rev-vdW-DF2 run on F adsorbed on free-standing single-layer 2H-WS2 with 2% biaxial compressive strain (remark: not checked against measurements) finished: binding energy of the free neutral atom to the sheet (positive if bound) = 1.65 eV